Calculated properties

Task: estimate the MACE-MPA-0 (machine-learned potential) result for the tungsten molybdenum chromium nitride W2MoCrN4 [P-3m1, trigonal] (+1.5% uniaxial strain along [11-20], other dimensions held).
Answer: energy relative to the unstrained cell 4.045 meV/atom and uniaxial stress, positive in tension 8.629 GPa

Task: estimate the LDA result for the Au-Ag-In-Ga compound AuAg7InGa [Pm, monoclinic] (on the lattice of AuAg7InSn).
Answer: density of states within about 0.2 eV of the Fermi level 0.316 states/eV per atom

Task: estimate the LDA result for the tungsten platinum sulfide W2PtS6 [P3m1, trigonal].
Answer: volume 17.1 Å³/atom

Q: What does SevenNet-0 (machine-learned potential) give for the strontium yttrium silicide Sr3YSi8 [R32, rhombohedral] (remark: without LO-TO splitting)?
A: The highest zone-center phonon is 372 cm-1.

Q: What does PBE give for AgNbO3 [R-3]?
A: The calculated band gap is 2.28 eV.
Experiment gives AgNbO3 (phase not stated) a band gap of 2.7 eV.

Q: What does PBE0 give for the hafnium niobium oxide HfNbO4 [C2/m, monoclinic]?
A: The calculated smallest direct gap is 2.069 eV.

Q: What does PBEsol give for Ge2 Hf1 Si2 Ti1 [C2, monoclinic]?
A: The formation energy is -0.55 eV/atom.

Q: What does HSE06@PBE give for Cd2 Ge1 O6 Sn1 [R3, rhombohedral]?
A: The calculated band gap is 2.58 eV.